Calculated properties

compound  symmetry  system  functional  result
tetragonal CuY2La  #123  (110) slab, 9.9 Å film  r²SCAN  surface energy 0.88 J/m^2
tetragonal AlFe7  #139  -  GGA-PBEsol  cell parameter a 3.954 Å; unit-cell edge length c 11.31 Å